Simulation summary

Compound	System	Theory	Remark	Quadrupole coupling C_Q of ⁷¹Ga [MHz]	Field-gradient asymmetry η
low-density amorphous structure of InGaZnO4 at 5.24 grams per cubic centimetre	Ga atom (neighbours O at 1.83, 1.84 and 1.95 Å; H at 1.59 Å; nearest metal Ga at 3.04 Å; 1.59 Å from the defect) at an O vacancy holding two H (charge +2; as one H on metal and a hydroxyl; the missing O was bonded to 2 Ga and 1 Zn; nearest metals Ga at 1.8 Å, Zn at 2.0 Å, Ga at 2.7 Å, Zn at 3.1 Å and Zn at 3.6 Å)	HSE06 on r2SCAN geometries	such values missed their lab check; a learned potential made the glass	20.5	0.71